Computed values

Ni2BiSbO8 [Imm2] | vdW-DF-C09 (remark: doubtful: it includes the strain energy of another functional's geometry) | excess enthalpy over a mechanical mixture of I41md NiBiO4 and I41md NiSbO4: 6.785 meV atom⁻¹